Simulation summary

Lu3AuO6 (P-1) by HSE06 -> calculated band gap Eg 3.64 eV
Zr4SnPN2 (P-6m2) by HISS -> calculated band gap Eg 0.00 eV
InAlS3 (R3c), -1.5% uniaxial strain parallel to [0001] by HSE06 -> calculated band gap Eg 2.64 eV
Ca2RuIrGaSi (Pmm2), +4.5% [010]/[100] shear strain by HSE06 -> calculated band gap Eg 0.00 eV
Zr2N (P-3m1) by HSE12s -> calculated band gap Eg 0.00 eV
LiTiRuSb (F-43m) by PBEsol -> calculated band gap Eg 0.86 eV
Cd2Zn2SSe3 (P3m1) by r2SCAN -> calculated band gap Eg 1.38 eV
MgV2Rh3 (P4/mmm) by HSE06 -> calculated band gap Eg 0.00 eV